DFT results

Task: estimate the PBE result for ilmenite lithium niobate (remark: doubtful).
Answer: average electron effective mass 2.41 mₑ

Q: What does PBE+D3(BJ) give for a 2D slab of beta-H<sub>2</sub>CdO<sub>2</sub> (3 layers)?
A: The average electron effective mass is 0.31 mₑ.